B–Co pair (neutral atoms, isolated), lowest-lying state found, central collision (b = 0), energy in the centre-of-mass frame by scalar-relativistic CCSD(T) (remark: not checked against measurements) => r_min(E = 1000 eV) 0.3148 Å, r_min(E = 3000 eV) 0.1939 Å
La–W pair (neutral atoms, isolated), lowest-lying state found, central collision (b = 0), energy in the centre-of-mass frame by scalar-relativistic MP2 (remark: not checked against measurements) => r_min(E = 1000 eV) 0.758 Å
Ne–Pb pair (neutral atoms, isolated), lowest-lying state found, central collision (b = 0), energy in the centre-of-mass frame by scalar-relativistic LDA (remark: not checked against measurements) => r_min(E = 300 eV) 0.767 Å, r_min(E = 1000 eV) 0.539 Å, r_min(E = 3000 eV) 0.3683 Å
an isolated pair of neutral Be and Sc atoms, lowest electronic state found, head-on collision, by centre-of-mass energy by scalar-relativistic MP2 (remark: not checked against measurements; less sure, as one determinant describes the pair poorly) => r_min(E = 1 eV) 2.114 Å, r_min(E = 3 eV) 1.668 Å, r_min(E = 10 eV) 1.233 Å
K–Sb pair (neutral atoms, isolated), lowest-lying state found, central collision (b = 0), energy in the centre-of-mass frame by scalar-relativistic CCSD(T) (remark: not checked against measurements) => r_min(E = 1000 eV) 0.602 Å, r_min(E = 3000 eV) 0.4074 Å
an isolated pair of neutral Sc and Mn atoms, lowest electronic state found, head-on collision, by centre-of-mass energy by scalar-relativistic CCSD(T) (remark: not checked against measurements) => r_min(E = 30 eV) 1.129 Å, r_min(E = 100 eV) 0.891 Å, r_min(E = 300 eV) 0.692 Å, r_min(E = 1000 eV) 0.500 Å, r_min(E = 3000 eV) 0.334 Å
Si–Kr pair (neutral atoms, isolated), lowest-lying state found, central collision (b = 0), energy in the centre-of-mass frame by scalar-relativistic LDA (remark: not checked against measurements) => r_min(E = 1000 eV) 0.506 Å, r_min(E = 3000 eV) 0.3312 Å
Cs–Bi pair (neutral atoms, isolated), lowest-lying state found, central collision (b = 0), energy in the centre-of-mass frame by scalar-relativistic r2SCAN (remark: not checked against measurements; lacks spin-orbit coupling, which matters here) => r_min(E = 1 eV) 2.592 Å, r_min(E = 3 eV) 2.324 Å, r_min(E = 10 eV) 2.012 Å, r_min(E = 30 eV) 1.705 Å, r_min(E = 100 eV) 1.360 Å
Si–As pair (neutral atoms, isolated), lowest-lying state found, central collision (b = 0), energy in the centre-of-mass frame by scalar-relativistic r2SCAN (remark: not checked against measurements) => r_min(E = 1 eV) 1.632 Å, r_min(E = 3 eV) 1.567 Å, r_min(E = 10 eV) 1.423 Å, r_min(E = 30 eV) 1.213 Å, r_min(E = 100 eV) 0.930 Å, r_min(E = 300 eV) 0.702 Å
B–F pair (neutral atoms, isolated), lowest-lying state found, central collision (b = 0), energy in the centre-of-mass frame by scalar-relativistic LDA (remark: not checked against measurements) => r_min(E = 1000 eV) 0.2098 Å, r_min(E = 3000 eV) 0.1129 Å
Na–Rh pair (neutral atoms, isolated), lowest-lying state found, central collision (b = 0), energy in the centre-of-mass frame by scalar-relativistic ωB97M-V (remark: not checked against measurements) => r_min(E = 1 eV) 1.895 Å, r_min(E = 3 eV) 1.716 Å, r_min(E = 10 eV) 1.452 Å, r_min(E = 30 eV) 1.214 Å, r_min(E = 100 eV) 0.954 Å, r_min(E = 300 eV) 0.713 Å
C–Ta pair (neutral atoms, isolated), lowest-lying state found, central collision (b = 0), energy in the centre-of-mass frame by scalar-relativistic MP2 (remark: not checked against measurements; lacks spin-orbit coupling, which matters here) => r_min(E = 1 eV) 1.319 Å, r_min(E = 3 eV) 1.281 Å, r_min(E = 10 eV) 1.187 Å, r_min(E = 30 eV) 1.040 Å, r_min(E = 100 eV) 0.832 Å
Ga–Mo pair (neutral atoms, isolated), lowest-lying state found, central collision (b = 0), energy in the centre-of-mass frame by scalar-relativistic PBE0 (remark: not checked against measurements) => r_min(E = 1000 eV) 0.613 Å, r_min(E = 3000 eV) 0.4369 Å
B–Si pair (neutral atoms, isolated), lowest-lying state found, central collision (b = 0), energy in the centre-of-mass frame by scalar-relativistic PBE0 (remark: not checked against measurements) => r_min(E = 1 eV) 1.407 Å, r_min(E = 3 eV) 1.335 Å, r_min(E = 10 eV) 1.176 Å, r_min(E = 30 eV) 0.933 Å, r_min(E = 100 eV) 0.647 Å, r_min(E = 300 eV) 0.4467 Å
H–Pt pair (neutral atoms, isolated), lowest-lying state found, central collision (b = 0), energy in the centre-of-mass frame by scalar-relativistic Hartree-Fock (remark: not checked against measurements) => r_min(E = 300 eV) 0.375 Å, r_min(E = 1000 eV) 0.2251 Å, r_min(E = 3000 eV) 0.1313 Å
an isolated pair of neutral Sc and I atoms, lowest electronic state found, head-on collision, by centre-of-mass energy by scalar-relativistic CCSD(T) (remark: not checked against measurements) => r_min(E = 1 eV) 1.999 Å, r_min(E = 3 eV) 1.913 Å, r_min(E = 10 eV) 1.730 Å, r_min(E = 30 eV) 1.484 Å, r_min(E = 100 eV) 1.162 Å, r_min(E = 300 eV) 0.873 Å